{"compound": "Rb2Ga2As2O", "space_group": "C2/m, monoclinic", "method": "DFT (PBEsol)", "ΔHf [eV atom⁻¹]": -0.86}
{"compound": "Hf3TiBr10I2", "space_group": "Cm, monoclinic", "method": "rVV10", "remark": "doubtful", "ΔHf [eV atom⁻¹]": -1.52}